Computed values

Q: What does RPBE ΔSCF on r2SCAN+rVV10 geometries give for a C atom (in C2H6N; bonded to 3 H and N; one of 2 alike) of reacted Ta(NMe2)5 (split into C8H24N4Ta (on Mo) and C2H6N (on Mo)) on pristine molybdenum (110) substrate (coverage = 0.89/nm2) (remark: not checked against measurements; other products may be lower)?
A: The core-level C 1s binding-energy shift (relative to C bonded to 3 H and N in gaseous Ta(NMe2)5, after adding the adsorbate-free surface's work function) is -0.70 eV.

Task: estimate the r2SCAN+rVV10 result for a 3-atom Co cluster on chlorinated monoclinic HfO2(-111), with 2.3 terminal Cl and 6.9 bridging Cl per nm² (lowest-energy structure found, surface reactions included) (remark: this method missed its lab check; it reacts with the surface, and a lower structure may well be missing; the reference is hcp Co, though this method puts fcc lower).
Answer: energy per atom relative to the bulk metal 1.79 eV

Task: estimate the r²SCAN result for a N-for-O substitution (N_{O}) in β-Ga2O3 (C2/m, #12) (charge +1, on the O site with 3 Ga at 1.84 to 1.94 Å, atom: Ga with 3 O at 1.83 to 1.87 Å and 1 N at 1.96 Å, 2.0 Å from the defect).
Answer: Bader charge of Ga (ground state) 1.84 e and change in the Bader charge of Ga (from the perfect crystal) -0.07 e

Task: estimate the scalar-relativistic CCSD(T) result for an isolated neutral Ne–K atom pair (lowest-energy state found, with respect to the isolated atoms) (remark: not checked against measurements).
Answer: interaction energy (0.9 Å apart) 70.39 eV, interaction energy (1 Å apart) 49.45 eV, interaction energy (1.1 Å apart) 35.73 eV, interaction energy (1.2 Å apart) 25.70 eV, interaction energy (1.3 Å apart) 18.10 eV and interaction energy (1.4 Å apart) 12.49 eV

Q: What does LAK + Landauer transport give for the Σ3 (11 11 -1)/(115)[1-10] asymmetric tilt grain boundary in fcc Cu (remark: the same calculation in r2SCAN missed its lab check)?
A: The specific resistance is 0.107 fΩ m², the mean electron reflection probability (incident from the (11 11 -1) grain) is 12.7 %, the mean electron reflection probability (incident from the (115) grain) is 9.27 % and the Landauer conductance per area is 1.022 ×10¹⁵ S/m².

Task: estimate the ωB97M-V without VV10//ωB97X-D3(BJ) result for gaseous IrF(CO)3 (name: tricarbonylfluoroiridium).
Answer: dipole moment 2.31 D

Task: estimate the ωB97M-V//ωB97X-D3(BJ) result for the gas-phase dissociative ionization e⁻ + InH2Ph → InHPh + H⁺ + 2 e⁻ (remark: not checked against measurements).
Answer: thermochemical threshold energy at 0 K 16.55 eV

Task: estimate the PBEsol on HSE06 geometries result for Al on Si's site next to F on O's site in α-quartz SiO2 (P3221) (charge +1, spin 1/2, about C1 symmetry, nucleus: F with 1 Si at 1.68 Å and 1 Al at 1.81 Å, part of the defect, 2.77 Å from the atom with the most spin) (remark: HSE06, which gave the structure, may spread the hole too far).
Answer: net spin on the atom (in its Voronoi cell) -0.001 electrons